Task: estimate the LAK ΔSCF on r²SCAN geometries result for a Ga atom (with a share of the trapped electrons; neighbours O at 1.86, 1.88 and 1.90 Å; nearest metal Ga at 2.43 Å; 1.55 Å from the defect) at an O vacancy holding one H (charge -1; as H on metal; the missing O was bonded to 3 Ga; nearest metals Ga at 1.5 Å, Ga at 1.5 Å, Ga at 1.8 Å, Ga at 3.3 Å and Ga at 3.5 Å) in gallium zinc oxide (amorphous, 5 Ga per 1 Zn) (remark: not checked against measurements; a learned potential made the glass; metals trap two of the electrons; without the cell's charged background, about 0.2 eV higher per unit of positive charge).
Answer: ΔEB(Ga 2p) with respect to the pristine-film Ga average -0.34 eV